DFT results

| compound | space group | system | functional | κl,avg (300 K, BTE, r2SCAN, mass of one element modified) [W/(m·K)] | lattice thermal conductivity along the most conductive direction at 300 K (BTE, r2SCAN, atomic mass of one element changed) [W/(m·K)] | r2SCAN BTE phonon thermal conductivity κph in the direction of poorest heat conduction at 300 K, with one element assigned a different mass [W/(m·K)] | ratio of maximum to minimum directional lattice thermal conductivity at 300 K from the Boltzmann transport equation with r2SCAN and an altered atomic mass for one element | isotopically pure average lattice thermal conductivity at 300 K (r2SCAN, BTE, one element's mass changed) [W/(m·K)] | mean relative phonon linewidth at 300 K (BTE, r2SCAN, one element's mass changed) [%] |
|---|---|---|---|---|---|---|---|---|---|
| YCu16In8B7Se32 | P-4 | temperature: 300, mass of: Y, mass: 10.8 | Boltzmann equation in r2SCAN, with Y's mass set to 10.8 | 1.01 | 1.05 | 1.00 | 1.05 | 1.03 | 4.27 |